low-density amorphous structure of InGaZnO₄ at 5.53 grams per cubic centimetre, Ga atom (bonded to 4 O at 1.79 to 1.90 Å), melt-quench model no. 3, without defects / r2SCAN (remark: such values missed their lab check; a learned potential made the glass) / quadrupole interaction constant C_Q of the ⁷¹Ga nucleus: -16.7 MHz / quadrupole asymmetry parameter η: 0.78
amorphous Ga2O3, Ga atom (bonded to 5 O; 3.79 Å from the defect) at an O vacancy (charge +2; the missing O was bonded to 3 Ga; nearest metals Ga at 2.2 Å, Ga at 2.4 Å, Ga at 2.7 Å, Ga at 3.4 Å and Ga at 3.5 Å) / r2SCAN (remark: such values missed their lab check; a learned potential made the glass) / quadrupole interaction constant C_Q of the ⁷¹Ga nucleus: 18.7 MHz / quadrupole asymmetry parameter η: 0.47
amorphous In-Ga-Zn oxide (In:Ga:Zn = 1:3:2), Ga atom (bonded to 4 O; 2.41 Å from the defect) at interstitial H (charge -1; as a hydroxyl; nearest metals Ga at 2.4 Å, Ga at 2.5 Å, Zn at 2.6 Å, Zn at 2.7 Å and In at 2.8 Å) / r2SCAN (remark: such values missed their lab check; a learned potential made the glass; metals trap two of the electrons, and in HSE06 such forms are almost never as stable as charge +1) / quadrupole interaction constant C_Q of the ⁷¹Ga nucleus: -5.5 MHz / quadrupole asymmetry parameter η: 0.20